HSE06-D3(BJ)//r2SCAN+rVV10 with a ωB97M-V cluster correction gives the reaction O-H* + VCl4 → O-VCl3* + HCl (first ligand exchange) on alpha-cristobalite SiO2 (101) surface, single silanol coverage 4.9 /nm² (lateral cell area of 1.63 nm²) (remark: r2SCAN+rVV10 missed its lab check on barriers) an Ea from the adsorbed state of 0.73 eV, an ETS relative to separated reactants of -0.02 eV, an activation energy of the reverse reaction starting from the adsorbed products of 0.46 eV and an effective energy barrier including the desorption step (largest climb from any state to any later state) of 0.73 eV.